Computed values

Crystal & Symmetry & Case & Method & Result \\
\hline
AlLaSn & P63/mmc & - & HSE & average volume per atom 26.5 A^3/atom \\
AlIn5N3P3 & P3m1 & - & DFT-LDA & formation enthalpy -0.18 eV/atom \\
KMgNa2P4RbZn3 & Cm & - & r²SCAN+D4 & average volume per atom 22.3 A^3/atom \\
InGaSe2 & P3m1 & at 0.5 GPa & HSE06+D3 & average volume per atom 26.8 A^3/atom \\
GaSnSb & P-3m1 & +3% uniaxial strain along [1-100] & GGA-PBEsol & average volume per atom 31.4 A^3/atom \\
AgSbS & Pmn21 & - & HSE & K_0 53 GPa \\
CuGa3Sc2 & P3m1 & - & r²SCAN & DOS within ~0.2 eV of E_F 0.196 states/eV per atom \\
AuGaSe2 & P42/m & +1% biaxial strain in the (110) plane & TPSS & computed smallest direct gap 2.905 eV \\